Calculated properties

SbGaTe₃ in P1̄, no. 2, neutral Ga_Te (site 3 of 3), 30-atom supercell, referenced to the pure elements by r2SCAN+D3(BJ) => defect formation energy 0.76 eV
CaSnN₂ in R3̄m, no. 166, neutral Liᵢ, 28-atom supercell, referenced to the pure elements by PBEsol+D3(BJ) (remark: doubtful: it includes the strain energy of another functional's geometry) => defect formation energy 2.71 eV
Au5Ag in Amm2, neutral H interstitial, 36-atom cell, Ag-rich by GGA-PBEsol => defect formation energy 0.57 eV
MnSnS₄, neutral Vac_Mn in a sheet, 36-atom supercell, referenced to the pure elements by GGA-PBEsol => defect formation energy 5.25 eV
In6PAs2Sb3 in Cm, neutral As interstitial, 24-atom cell, from the pure elements by HSE06 hybrid DFT (remark: doubtful: it includes the strain energy of another functional's geometry) => defect formation energy 2.20 eV
Sc₅Se₄S in I4/m, no. 87, neutral Sc_Se, 30-atom supercell, referenced to the pure elements by DFT-LDA (remark: doubtful: it includes the strain energy of another functional's geometry) => defect formation energy 5.65 eV
InGa₂Al₂N₅ in I4mm, no. 107, neutral Vac_In, 50-atom supercell, referenced to the pure elements by GGA-PBEsol => defect formation energy 3.17 eV
Y₅Ge₃ in P6₃/mcm, no. 193, neutral Yᵢ, 32-atom supercell, Ge-rich conditions by GGA-PBEsol => defect formation energy 4.58 eV